{"formula": "single N dopant replacing a host atom 5.4 Å under the Cu(100) surface", "case": "structural relaxation displaces nitrogen from the site", "xc": "RPBE on rescaled rev-vdW-DF2 geometries", "remark": "the same calculation in rev-vdW-DF2 missed its lab check on pure metals", "substitution energy of N for Cu (N referenced to gas-phase NH3 minus 3/2 H2, Cu to solid Cu) [eV]": 3.77}
{"formula": "one boron atom incorporated on the silicon sublattice of NiSi at 5.0 Å below the Ni/Si-terminated (010) face", "case": "b < a < c setting", "xc": "RPBE on rescaled rev-vdW-DF2 geometries", "remark": "the same calculation in rev-vdW-DF2 missed its lab check on pure metals", "substitution energy of B for Si (B referenced to gas-phase BH3 minus 3/2 H2, Si to solid Si) [eV]": 0.38}
{"formula": "single Ga dopant replacing a host atom 1.8 Å under the Ir(100) surface", "xc": "RPBE on rescaled rev-vdW-DF2 geometries", "remark": "the same calculation in rev-vdW-DF2 missed its lab check on pure metals; the real surface reconstructs, unlike this one", "substitution energy of Ga for Ir (Ga referenced to gas-phase GaH3 minus 3/2 H2, Ir to solid Ir) [eV]": -1.46, "solute segregation energy (zero at the corresponding site 3.8 Å deep, negative where this site is more stable) [eV]": -0.06}
{"formula": "rhodium in place of an titanium atom in amorphous TiB2", "case": "avg. over sites", "xc": "r²SCAN", "remark": "not checked against measurements; a learned potential made the glass", "formation energy of the substitutional atom, bulk Rh and Ti references [eV]": 1.21}
{"formula": "As in place of one Al atom in the top plane of the Al/Ru-terminated RuAl(110) surface", "xc": "RPBE on rescaled rev-vdW-DF2 geometries", "remark": "the same calculation in rev-vdW-DF2 missed its lab check on pure metals", "substitution energy of As for Al (As referenced to gas-phase AsH3 minus 3/2 H2, Al to solid Al) [eV]": -0.65, "solute segregation energy (zero at the corresponding site 4.2 Å deep, negative where this site is more stable) [eV]": -0.95}
{"formula": "O_Si in ZrSi2(021) (Si termination, depth 5.6 Å)", "case": "axes c < a < b", "xc": "r2SCAN+rVV10 on rescaled rev-vdW-DF2 geometries", "remark": "the same calculation in rev-vdW-DF2 missed its lab check on pure metals", "O-for-Si substitutional energy with μ(O) = E(H2O, gas) − E(H2, gas) and μ(Si) = E(solid Si) per atom [eV]": 1.22}
{"formula": "Ti in place of one Si atom in the top plane of the Si-terminated NbSi2(10-12) surface", "xc": "r2SCAN+rVV10 on rescaled rev-vdW-DF2 geometries", "remark": "the same calculation in rev-vdW-DF2 missed its lab check on pure metals", "Ti_Si defect formation energy with chemical potentials from solid Ti and solid Si [eV]": 1.30, "solute segregation energy (zero at the corresponding site 4.1 Å deep, negative where this site is more stable) [eV]": 0.34}
{"formula": "Ni_Al in CuAl2(001) (θ phase, Al termination, depth 4.7 Å)", "xc": "BEEF-vdW on rescaled rev-vdW-DF2 geometries", "remark": "the same calculation in rev-vdW-DF2 missed its lab check on pure metals", "substitutional defect formation energy E_f (μ_Ni from ferromagnetic bulk Ni, μ_Al from bulk Al) [eV]": -0.10}
{"formula": "Si-terminated C54-TiSi2(111) slab with one B-for-Si substitution in its top atomic layer", "case": "a < b < c setting", "xc": "r2SCAN+rVV10 on rescaled rev-vdW-DF2 geometries", "remark": "the same calculation in rev-vdW-DF2 missed its lab check on pure metals; the clean surface is partly reconstructed", "substitution energy of B for Si (B referenced to gas-phase BH3 minus 3/2 H2, Si to solid Si) [eV]": -0.24, "solute segregation energy (zero at the corresponding site 4.4 Å deep, negative where this site is more stable) [eV]": -0.65}
{"formula": "Hf in place of one Co atom in the top plane of the ferromagnetic Co(0001) surface", "xc": "RPBE on rescaled rev-vdW-DF2 geometries", "remark": "the same calculation in rev-vdW-DF2 missed its lab check on pure metals", "Hf-on-Co substitutional formation energy E_form with chemical potentials from the elemental solids (Co ferromagnetic) [eV]": -0.53, "solute segregation energy (zero at the corresponding site 4.0 Å deep, negative where this site is more stable) [eV]": -0.59}
{"formula": "titanium in place of an tantalum atom in amorphous Ta2N", "case": "avg. over sites", "xc": "r²SCAN", "remark": "not checked against measurements; a learned potential made the glass", "formation energy of the substitutional atom, bulk Ti and Ta references [eV]": -0.99}
{"formula": "W in place of one Si atom 4.5 Å below the Si-terminated hexagonal MoSi2(10-11) surface", "xc": "rev-vdW-DF2", "remark": "this method missed its lab check on pure metals", "W_Si defect formation energy with chemical potentials from solid W and solid Si [eV]": 2.46}
{"formula": "Sn_Si in IrSi(011) (Si termination, depth 4.5 Å)", "case": "b < a < c setting", "xc": "rev-vdW-DF2", "remark": "this method missed its lab check on pure metals; a whole plane shifted sideways, so it may depend on the slab's size", "energy to substitute tin for silicon, with solid α-tin and solid silicon as reservoirs [eV]": 1.47}
{"formula": "I in place of one N atom 2.4 Å below the N-terminated ε-TaN(10-11) surface", "xc": "r2SCAN+rVV10 on rescaled rev-vdW-DF2 geometries", "remark": "the same calculation in rev-vdW-DF2 missed its lab check on pure metals; metastable, as the impurity lies over 1 eV lower away from the site", "substitution energy (I taken from gaseous HI minus ½ H2, N returned to gaseous NH3 minus 3/2 H2) [eV]": 10.57, "solute segregation energy (zero at the corresponding site 4.8 Å deep, negative where this site is more stable) [eV]": -0.55}
{"formula": "one Cl dopant at a first-layer Mo lattice site of the Mo(110) slab", "case": "structural relaxation displaces chlorine from the site", "xc": "BEEF-vdW on rescaled rev-vdW-DF2 geometries", "remark": "the same calculation in rev-vdW-DF2 missed its lab check on pure metals", "substitution energy of Cl for Mo (Cl referenced to gas-phase HCl minus ½ H2, Mo to solid Mo) [eV]": -0.87, "solute segregation energy (zero at the corresponding site 4.4 Å deep, negative where this site is more stable) [eV]": -4.79}
{"formula": "Zn_Al in IrAl(110) (Al/Ir-terminated, site depth 2.2 Å)", "xc": "rev-vdW-DF2", "remark": "this method missed its lab check on pure metals", "Zn_Al defect formation energy with chemical potentials from solid Zn and solid Al [eV]": 1.55, "solute segregation energy (zero at the corresponding site 4.4 Å deep, negative where this site is more stable) [eV]": 0.20}
{"formula": "Sb in place of one W atom in the top plane of the W(100) surface", "xc": "BEEF-vdW on rescaled rev-vdW-DF2 geometries", "remark": "the same calculation in rev-vdW-DF2 missed its lab check on pure metals", "substitution energy of Sb for W (Sb referenced to gas-phase SbH3 minus 3/2 H2, W to solid W) [eV]": -3.26, "solute segregation energy (zero at the corresponding site 4.6 Å deep, negative where this site is more stable) [eV]": -4.49}
{"formula": "copper in place of an molybdenum atom in amorphous MoN", "case": "avg. over sites", "xc": "RPBE on r2SCAN geometries", "remark": "not checked against measurements; a learned potential made the glass", "formation energy of the substitutional atom, bulk Cu and Mo references [eV]": 1.75}
{"formula": "single C dopant replacing a host atom 0.3 Å under the Ru(10-11) surface", "case": "structural relaxation displaces carbon from the site", "xc": "RPBE on rescaled rev-vdW-DF2 geometries", "remark": "the same calculation in rev-vdW-DF2 missed its lab check on pure metals", "ΔE_f(C_Ru) vs. CH4(g) − 2 H2(g) and solid Ru [eV]": 2.54, "solute segregation energy (zero at the corresponding site 4.4 Å deep, negative where this site is more stable) [eV]": -2.11}
{"formula": "Hf in place of one Ni atom 4.4 Å below the Ni-terminated δ-Ni2Si(100) surface", "case": "axes b < a < c", "xc": "rev-vdW-DF2", "remark": "this method missed its lab check on pure metals; the clean slab may be magnetic", "Hf-on-Ni substitutional formation energy E_form with chemical potentials from the elemental solids (Ni ferromagnetic) [eV]": 0.50}
{"formula": "one silicon atom incorporated on the titanium sublattice of Al3Ti at 4.0 Å below the aluminum-terminated (110) face", "case": "structural relaxation displaces silicon from the site", "xc": "rev-vdW-DF2", "remark": "this method missed its lab check on pure metals", "Si_Ti defect formation energy with chemical potentials from solid Si and solid Ti [eV]": 1.99}
{"formula": "Ta_Al in RhAl(110) (Al/Rh-terminated, site depth 2.2 Å)", "xc": "rev-vdW-DF2", "remark": "this method missed its lab check on pure metals", "Ta_Al defect formation energy with chemical potentials from solid Ta and solid Al [eV]": 1.03, "solute segregation energy (zero at the corresponding site 4.3 Å deep, negative where this site is more stable) [eV]": -0.47}
{"formula": "Br_Al in Al3Ta(110) (Al termination, depth 1.1 Å)", "case": "structural relaxation displaces bromine from the site", "xc": "BEEF-vdW on rescaled rev-vdW-DF2 geometries", "remark": "the same calculation in rev-vdW-DF2 missed its lab check on pure metals; metastable, as the impurity lies lower away from the site", "substitution energy of Br for Al (Br referenced to gas-phase HBr minus ½ H2, Al to solid Al) [eV]": 2.05, "solute segregation energy (zero at the corresponding site 4.0 Å deep, negative where this site is more stable) [eV]": -2.20}
{"formula": "substitutional W on the Rh site 0.5 Å below the Si-terminated (011) surface of MnP-type RhSi", "case": "b < a < c setting", "xc": "rev-vdW-DF2", "remark": "this method missed its lab check on pure metals", "W_Rh defect formation energy with chemical potentials from solid W and solid Rh [eV]": 2.83, "solute segregation energy (zero at the corresponding site 3.3 Å deep, negative where this site is more stable) [eV]": 0.42}
{"formula": "Si substituting for one Al atom in the top layer of Al/Sc-terminated Al3Sc(111)", "xc": "RPBE on rescaled rev-vdW-DF2 geometries", "remark": "the same calculation in rev-vdW-DF2 missed its lab check on pure metals", "Si_Al defect formation energy with chemical potentials from solid Si and solid Al [eV]": -0.14, "solute segregation energy (zero at the corresponding site 4.9 Å deep, negative where this site is more stable) [eV]": -0.29}
{"formula": "F in place of one Al atom 5.5 Å below the Al-terminated γ-TiAl(110) surface", "case": "indices of the four-atom cell, F relaxes off the site", "xc": "RPBE on rescaled rev-vdW-DF2 geometries", "remark": "the same calculation in rev-vdW-DF2 missed its lab check on pure metals", "substitution energy of F for Al (F referenced to gas-phase HF minus ½ H2, Al to solid Al) [eV]": 2.03}
{"formula": "gold in place of an tungsten atom in amorphous W2C", "case": "avg. over sites", "xc": "RPBE on r2SCAN geometries", "remark": "not checked against measurements; a learned potential made the glass", "formation energy of the substitutional atom, bulk Au and W references [eV]": 1.53}
{"formula": "O in place of one W atom 5.1 Å below the Si-terminated tetragonal WSi2(112) surface", "case": "O relaxes off the site", "xc": "r2SCAN+rVV10 on rescaled rev-vdW-DF2 geometries", "remark": "the same calculation in rev-vdW-DF2 missed its lab check on pure metals", "O-for-W substitutional energy with μ(O) = E(H2O, gas) − E(H2, gas) and μ(W) = E(solid W) per atom [eV]": 3.39}
{"formula": "one boron atom incorporated on the nickel sublattice of NiSi2 at 3.8 Å below the silicon-terminated (111) face", "xc": "r2SCAN+rVV10 on rescaled rev-vdW-DF2 geometries", "remark": "the same calculation in rev-vdW-DF2 missed its lab check on pure metals", "reaction energy for substituting B for Ni, consuming BH3(g) and releasing 3/2 H2(g) and ferromagnetic Ni(s) [eV]": 2.57}
{"formula": "substitutional Cl at a lattice site 2.2 Å below the stepped Rh(211) surface", "case": "structural relaxation displaces chlorine from the site", "xc": "rev-vdW-DF2", "remark": "this method missed its lab check on pure metals; metastable, as the impurity lies over 1 eV lower away from the site", "substitution energy of Cl for Rh (Cl referenced to gas-phase HCl minus ½ H2, Rh to solid Rh) [eV]": 2.92, "solute segregation energy (zero at the corresponding site 4.5 Å deep, negative where this site is more stable) [eV]": -0.52}
{"formula": "one bromine atom incorporated on the nickel sublattice of NiAl at 2.1 Å below the Al/Ni-terminated (110) face", "xc": "r2SCAN+rVV10 on rescaled rev-vdW-DF2 geometries", "remark": "the same calculation in rev-vdW-DF2 missed its lab check on pure metals; metastable, as a structure with a displaced host atom lies over 1 eV lower", "formation energy of substitutional Br on the Ni site, with μ_Br from gas-phase HBr − ½ H2 and μ_Ni from ferromagnetic bulk Ni [eV]": 4.56, "solute segregation energy (zero at the corresponding site 4.2 Å deep, negative where this site is more stable) [eV]": -0.90}
{"formula": "As_Si defect at a site 4.2 Å beneath the Ru/Si-terminated (110) surface of CsCl-structured RuSi", "xc": "rev-vdW-DF2", "remark": "this method missed its lab check on pure metals", "substitution energy of As for Si (As referenced to gas-phase AsH3 minus 3/2 H2, Si to solid Si) [eV]": 0.57}